{"compound": "Ti8CN4", "space_group": "P-4m2", "system": "Nb substituting for Ti (site 4 of 4), 1 in 16", "method": "vdW-DF-C09", "remark": "doubtful: it includes the strain energy of another functional's geometry", "ΔE_sub [eV]": 0.73}
{"compound": "GaMn2W", "space_group": "P4/mmm", "system": "(1 1 0)-oriented surface, film thickness 6.3 Å", "method": "DFT-r2SCAN", "DOS within ~0.2 eV of EF [states/eV per atom]": 0.739, "spin polarisation near the Fermi level [%]": -10.02, "maximum site-projected spin moment [Bohr magnetons]": 3.587}
{"compound": "Mo5WC3", "space_group": "Cm", "system": "neutral vacancy on the C sublattice (next to 4 Mo and 2 W), simulation box of 36 atoms", "method": "DFT-HSE06", "DOS within ~0.4 eV of EF [states/eV per atom]": 0.385}
{"compound": "CoFe6", "system": "(11-20)-oriented film, t_film ≈ 10 Å, surface ∥ parent {321}_cubic, outermost Fe → Ru", "method": "DFT (LDA)", "net spin moment [Bohr magnetons per atom]": 1.95}
{"compound": "TaTiCN", "space_group": "R3m", "method": "DFT-PBEsol", "calculated energy band gap [eV]": 0.00}
{"compound": "TiCu2Al", "space_group": "P4mm", "system": "neutral Ti vacancy (site 3 of 3), 48-atom cell", "method": "DFT-r2SCAN", "DOS within ~0.4 eV of EF [states/eV per atom]": 0.531}
{"compound": "Pd3MgCa2Sb4", "space_group": "P-4m2", "system": "Cd at the Ca position, substituted fraction x = 1/8", "method": "DFT-r2SCAN", "DOS within ~0.4 eV of EF [states/eV per atom]": 0.348}
{"compound": "Sn2Pt3SeS9", "space_group": "Cm", "system": "two-dimensional structure, 2-layer", "method": "SCAN+rVV10", "remark": "doubtful", "electron affinity (EA) [eV]": 4.83}
{"compound": "ZrAuCu", "space_group": "P-6m2", "system": "(11-20) surface, 11.2 Å film", "method": "DFT-r2SCAN", "average nearest-neighbor distance [Å]": 2.691, "film thickness measured between the outermost atomic centers [Å]": 9.014, "minimum interatomic distance [Å]": 2.563}
{"compound": "In5Nb2", "system": "(100)-oriented film, ca. 10 Å thick, outermost indium exchanged for zinc", "method": "DFT-HSE06", "calculated energy band gap [eV]": 0.00}
{"compound": "VMoW2S8", "space_group": "Imm2", "system": "As at the S position (site 3 of 4), substituted fraction x = 1/16", "method": "DFT (LDA)", "remark": "doubtful: it includes the strain energy of another functional's geometry", "ΔE_sub [eV]": 2.25}
{"compound": "AgAu2Mn", "space_group": "I-4m2", "system": "(1 0 0)-oriented surface, film thickness 8.0 Å", "method": "DFT (LDA)", "maximum site-projected spin moment [Bohr magnetons]": 4.000}
{"compound": "BiSn2AgNi3", "space_group": "Cm", "system": "(0 1 0)-oriented surface, film thickness 8.3 Å", "method": "HISS", "work function [eV]": 4.53}
{"compound": "Sn2ScLa9", "space_group": "P4/mmm", "system": "neutral vacancy on the Sn sublattice, simulation box of 24 atoms", "method": "HISS", "DOS within ~0.4 eV of EF [states/eV per atom]": 1.154}
{"compound": "TiCo3", "space_group": "P63/mmc", "system": "(0001) surface, 10.3 Å film", "method": "r2SCAN+rVV10", "remark": "doubtful: it includes the strain energy of another functional's geometry", "specific surface energy [J/m2]": 2.71}
{"compound": "OsAcCaO6", "space_group": "P312", "system": "S at the O position, substituted fraction x = 1/18", "method": "DFT-PBEsol", "DOS within ~0.4 eV of EF [states/eV per atom]": 0.484, "spin polarisation near the Fermi level [%]": 29.46, "total magnetic moment per cell [Bohr magnetons]": 2.852, "maximum site-projected spin moment [Bohr magnetons]": 0.728}
{"compound": "Rh3NiV4", "space_group": "Amm2", "method": "PET-OMat-S (machine-learned potential)", "cell volume per atom [Å3/atom]": 13.3}
{"compound": "K2PtCl6-type rubidium hexachlorotitanate", "method": "DFT-PBEsol", "longitudinal sound velocity vl (polycrystalline) [km s⁻¹]": 2.867, "polycrystalline shear wave velocity [km s⁻¹]": 1.594, "elastic-constant Debye temperature TD [K]": 176.9}
{"compound": "Zn2Cd3S3Se2", "space_group": "Imm2", "system": "(1 0 0)-oriented surface, film thickness 4.0 Å", "method": "r2SCAN+rVV10", "electron affinity (EA) [eV]": 3.55}
{"compound": "Ca3PtZn3", "space_group": "P-1", "system": "Ag substituting for Pt, 1 in 4", "method": "DFT-HSE06", "DOS within ~0.4 eV of EF [states/eV per atom]": 0.505}
{"compound": "FeScSi", "system": "(100)-oriented film, ~10 Å thick, indexed on the ordered crystal's axes", "method": "PBEsol+DMFT", "maximum dynamically screened moment of a d shell in the paramagnetic state [Bohr magnetons]": 1.209, "maximum short-time (τ = 0) d-shell moment [Bohr magnetons]": 1.980, "quasiparticle mass renormalization": 1.655}
{"compound": "In6AsP5", "space_group": "P31m", "method": "DFT (LDA)", "effective mass of electrons [m₀]": 0.03}
{"compound": "alpha-TeO2", "space_group": "P41212", "system": "Ag substituting for Te, 1 in 16", "method": "r2SCANh", "calculated width of the largest electronic gap close to EF [eV]": 1.958, "calculated occupied-unoccupied gap [eV]": 0.832, "total magnetic moment per cell [Bohr magnetons]": 1, "maximum site-projected spin moment [Bohr magnetons]": 0.208, "expt.": "undoped TeO2 (P41212): optical gap = 3.5 eV"}
{"compound": "SbSeCl", "space_group": "P63mc", "system": "Br at the Se position, substituted fraction x = 1/18", "method": "rVV10", "remark": "doubtful", "ΔE_sub [eV]": -0.06}